First-principles data

Within DFT-r2SCAN, a regular Zn atom (as a self-trapping site) near the interface of amorphous HfO2 on amorphous InGaZn4O7 (6.8 Å into the amorphous InGaZn4O7 from interface 1, at a site bonded to 4 O, Fermi level at the VBM of amorphous InGaZn4O7) (remark: one site in one model; not checked against measurements) is found to have a formation energy from the neutral site as built (charge 0) of 0.00 eV.